{"compound": "hydroxyl-terminated α-Al2O3(0001) at a bridging OH coverage of 15.3 nm⁻²", "system": "surface Al atom (bonded to 5 O; 1.4 Å below the adsorbate-free surface's top heavy atom) beside intact adsorbed PF5, adsorbate coverage of 0.73 per nm²", "method": "HSE06 ΔSCF on r2SCAN+rVV10 geometries", "remark": "its lab check passed, but had no case like this; its calibration, in a metal, may not carry over; at best metastable, as a reacted form is lower; a bond of the surface opens", "BE(Al 2p3/2) relative to E_vac of the surface prior to adsorption (single-line experimental calibration) [eV]": 77.99}